Computed values

Compound	Space group	Method	Theoretical band gap [eV]
Cu3NaS2	P21/m	HSE06	1.9
FeAlP2O8	C2	r²SCAN+U	3.4
Ta2LuLaO8	C2	HSE06	5.7
BiFrF6	Fm-3m	HSE06	5.4